Task: estimate the PBEsol result for Ta2NbVO10 [Cm] (remark: doubtful).
Answer: mean electron effective mass 0.65 electron masses

Task: estimate the PBEsol result for Mn4GeC2As [P-6m2].
Answer: volume 10.8 Å³ per atom